Compound	Case	Theory	Remark	Thermodynamic transition level ε(+2/+1) relative to the valence band maximum of amorphous InGa3Zn2O8 [eV]	Thermodynamic transition level ε(+2/0) relative to the valence band maximum of amorphous InGa3Zn2O8 [eV]
C_i near the a-Al2O3/a-InGa3Zn2O8 interface	0.8 Å into the amorphous InGa3Zn2O8 from interface 2, bonded to 1 Ga + 2 O at charge +2, bonded to 1 Ga + 1 In + 1 O at charge 0	HISS	one site in one model; one charge is only metastable; the glass itself may hold the carrier; includes a wider rearrangement of the stack; the same calculation in HSE06 missed its lab check	4.72	4.14